Simulation summary

[r2SCAN] InGaZnO4 (amorphous), O atom (bonded to 2 In, 1 Ga and 1 Zn; 2.76 Å from the defect) at an O vacancy holding one H (charge +1; as H on metal; the missing O was bonded to 2 Ga and 1 Zn; nearest metals Ga at 1.8 Å, Zn at 2.0 Å, Ga at 2.8 Å, In at 2.9 Å and In at 3.4 Å) (remark: such values missed their lab check; a learned potential made the glass; includes a lasting rearrangement of the glass; the sign means little, as η is near 1): oxygen-17 quadrupolar coupling C_Q = -3.04 MHz, EFG asymmetry parameter η = 0.95